Simulation summary

Ta2VP3 (space group P-6) was studied in PET-OMat-S (machine-learned potential), where its E_f equals -0.28 eV per atom.
Within DFT (PBE), YRu3GaBi (space group P-6m2) (remark: doubtful: it includes the strain energy of another functional's geometry) is found to have an E_f of -0.02 eV per atom.
Within SevenNet-l3i5 (machine-learned potential), Al2PbSnO6 (space group Pmm2) is found to have an E_f of -1.59 eV per atom.
Pb2SnS2Se (space group I4mm) was studied in MACE-MPA-0 (machine-learned potential), where its E_f equals -0.50 eV per atom.
GeBiSb3Te7 (space group P3m1) was studied in DFT (PBEsol) (remark: doubtful: it includes the strain energy of another functional's geometry), where its E_f equals -0.15 eV per atom.
Within DFT (PBE), Pb2BiTaO6 (space group R-3) is found to have an E_f of -1.76 eV per atom.
ZrSSe (space group P3m1) was studied in PET-OMAD-S+D3(BJ) (machine-learned potential), where its E_f equals -1.51 eV per atom.
Within MACE-MPA-0+D3(BJ) (machine-learned potential), GaAl5N6 (space group R32) is found to have an E_f of -1.26 eV per atom.
Within SevenNet-0 (machine-learned potential), CdPtF6 (space group R-3m) is found to have an E_f of -1.56 eV per atom.
Li2Fe2PAs (space group P4mm) was studied in DFT (PBE) (remark: doubtful: it includes the strain energy of another functional's geometry), where its E_f equals -0.49 eV per atom.
PbAl2CGe (space group P3m1) was studied in DFT (PBE), where its E_f equals 0.17 eV per atom.
Within r2SCAN meta-GGA, SiSn (space group P63mc) (remark: doubtful: it includes the strain energy of another functional's geometry) is found to have an E_f of 0.16 eV per atom.